DFT results

[DFT-r2SCAN] SrCaFe2O6 (Pmn21): largest atomic moment = 3.45 μB, magnetisation = 0.00 T, size of the spin polarisation at Fermi level = 0.0 %, lead of parallel spins over the best other order = 0.0 meV per magnetic atom